DFT results

| Crystal | Symmetry | Case | Method | Remark | Result |
|---|---|---|---|---|---|
| Li$_4$MoO$_5$ | #2 | O-site Br (Br$_{\mathrm{O}}$) (site 2 of 5), 1 in every 20 substituted | BEEF-vdW | doubtful: differences from other cells or methods may come from unequal k-meshes, smearings or other settings | largest spin moment on one atom 0.765 μB |
| Ca2Cu3ZnGe4 | P-4m2 | neutral Cu-on-Ge antisite (site 2 of 3), 30-atom cell, from the pure elements | r2SCAN+SOC | doubtful: it includes the strain energy of another functional's geometry | formation energy 0.33 eV |